{"compound": "bare Mo(110)", "system": "surface Mo atom (bonded to 10 Mo, and to Cl of the adsorbate; level with the adsorbate-free surface's top heavy atom; one of 5 alike) beside reacted TaCl5 (split into Cl3Ta (on Mo) and 2 × Cl (on Mo)), coverage 0.89 per nm²", "method": "r²SCAN on r²SCAN+rVV10 geometries", "remark": "other products may be lower", "Q_Bader of Mo (ground state) [e]": 0.11, "net Bader charge of the core-ionized molybdenum atom, core-hole charge included [e]": -0.32, "spread of initial-state Mo 3d5/2 binding-energy shifts over like sites (maximum minus minimum) [eV]": 0.06}